formula & case & theory & remark & stable charge with the Fermi level at the VBM of monolayer WS2 [e] & stable charge with the Fermi level at the CBM of monolayer WS2 [e] \\
\hline
an S vacancy with added 2 H near the interface of amorphous HfO2 on monolayer WS2 & 1.5 Å into the monolayer WS2 from interface 1 & HSE06+D3(BJ) & one site in one model; shallow levels aren't counted; the passivant doesn't stay bonded at the defect; its depth differs with its charge & 2 & -1 \\